Computed values

Formula; System; Method; Remark; Surface-normal component of the infrared intensity per cell [km/mol]
(101) surface of α-cristobalite SiO2 with 4.9 Q³ silanols/nm²; "band of the bend of OH bonded to Mo (the higher in wavenumber of 2 such; one mode per cell) at the reacting site after the step O-MoCl3(OH)* + H2O → O-MoCl2(OH)2* + HCl (earlier: MoCl5 binds at O-H and loses Cl as HCl, then H2O replaces the grafted group's Cl with OH, releasing HCl), in-plane cell area of 1.6 nm²"; rev-vdW-DF2; "not checked against measurements; the product may have lower forms"; 0.1
H-passivated Si(100)-2×1 surface made up of H–Si–Si–H dimers; "band of the rock of CH3 bonded to N (the 3rd highest in wavenumber of 3 such; 4 modes per cell) at the reacting site after the step Si-H* + HfCp(NMe2)3 → Si-Hf(C5H5)(NMe2)2* + HNMe2, in-plane cell area of 1.2 nm²"; rev-vdW-DF2; "not checked against measurements; the product may have lower forms"; 1.0